Computed values

TaCuAl6 in P4/mmm, neutral O interstitial, 32-atom cell, from the pure elements; MACE-MPA-0 (machine-learned potential); energy of formation -2.78 eV
FrNiBr3 in P63/mmc, neutral Ni vacancy, 30-atom cell, from the pure elements; r²SCAN+rVV10 (remark: doubtful: it includes the strain energy of another functional's geometry); energy of formation 3.26 eV
AgInTe2 in P-4m2, neutral Ag vacancy, 32-atom cell, from the pure elements; AM05 (remark: doubtful: it includes the strain energy of another functional's geometry); energy of formation 0.64 eV
Al3GaB2P6 in C2, Al_P^{0} (next to 2 Al and 2 B), pure-element reservoirs, 36-atom supercell; hybrid DFT (HSE06) (remark: doubtful: it includes the strain energy of another functional's geometry); energy of formation 2.51 eV
VMoTa2S8 in Pmm2, S_Ta^{0} (site 1 of 2), pure-element reservoirs, 24-atom supercell; PET-OMat-S (machine-learned potential) (remark: doubtful: it includes the strain energy of another functional's geometry); energy of formation 5.84 eV
ZnCd5S3Se3 in P3m1, Vac_Cd^{0} (site 2 of 5), pure-element reservoirs, 36-atom supercell; DFT (LDA) (remark: doubtful: it includes the strain energy of another functional's geometry); energy of formation 3.60 eV
Sn4GaAu5 in P1, Vac_Au^{0} (site 4 of 5), pure-element reservoirs, 30-atom supercell; DFT (PBEsol); energy of formation 0.64 eV
SnCa3 in P63/m, Ca_i^{0}, 24-atom supercell, Ca-rich conditions; DFT (r2SCAN); energy of formation 3.37 eV
Hf4Ti2CN5 in P3m1, neutral N vacancy (site 1 of 5), 48-atom cell, from the pure elements; r²SCAN+SOC (remark: doubtful: it includes the strain energy of another functional's geometry); energy of formation 3.16 eV
Mg3Cd3S2Te4 in P1, neutral Te-on-Cd antisite (site 1 of 3), 36-atom cell, from the pure elements; DFT (LDA) (remark: doubtful: it includes the strain energy of another functional's geometry); energy of formation 2.11 eV
HgZnTe2 in P1, neutral Te vacancy (site 5 of 6), 24-atom cell, from the pure elements; DFT (LDA) (remark: doubtful: it includes the strain energy of another functional's geometry); energy of formation 1.89 eV
AuCo2S4 in I41/amd, Vac_Co^{0}, pure-element reservoirs, 28-atom supercell; optB88-vdW (remark: doubtful: it includes the strain energy of another functional's geometry); energy of formation 3.09 eV